DFT results

PET-OMat-S (machine-learned potential) predicts that MgZn2SSe2 (space group Cmc21) has an enthalpy of formation of -0.93 eV per atom.
HSE06 predicts that FeRuCo16 (space group C2/m) (remark: doubtful: it includes the strain energy of another functional's geometry) has an enthalpy of formation of -0.14 eV per atom.
SCAN gives Ga3SbAs4 (space group P3m1, No. 156) (remark: doubtful: it includes the strain energy of another functional's geometry) an enthalpy of formation of -0.12 eV per atom.
PET-MAD-S 1.6 (machine-learned potential) predicts that the calcium hafnium selenide Ca2HfSe4 (space group I4/mmm, No. 139) has an enthalpy of formation of -1.69 eV per atom.
SevenNet-0 (machine-learned potential) predicts that SnMoSe3Te (space group Pm) (remark: doubtful: it includes the strain energy of another functional's geometry) has an enthalpy of formation of -0.36 eV per atom.
r2SCAN+rVV10 predicts that YSc2Al2N5 (space group I4/mmm) (remark: doubtful: it includes the strain energy of another functional's geometry) has an enthalpy of formation of -1.66 eV per atom.
SevenNet-l3i5 (machine-learned potential) predicts that Zn3BN3 (space group P4/mmm) has an enthalpy of formation of -0.04 eV per atom.
HSE06 gives the niobium aluminum fluoride NbAlF3 (space group Pm-3m, No. 221) an enthalpy of formation of -1.38 eV per atom.
HSE06 gives the rubidium gold hafnium telluride Rb2Au2HfTe4 (space group C2/m, No. 12) (remark: doubtful: it includes the strain energy of another functional's geometry) an enthalpy of formation of -0.77 eV per atom.
SevenNet-0 (machine-learned potential) gives Sn2AsTeSe3 (space group C2) an enthalpy of formation of -0.26 eV per atom.
rev-vdW-DF2 predicts that Mo2TiS3Se3 (space group Cm, No. 8) (remark: doubtful: it includes the strain energy of another functional's geometry) has an enthalpy of formation of -0.93 eV per atom.
vdW-DF predicts that intermetallic IrAg2CuAl4 (space group P3m1, No. 156) (remark: doubtful: it includes the strain energy of another functional's geometry) has an enthalpy of formation of -0.22 eV per atom.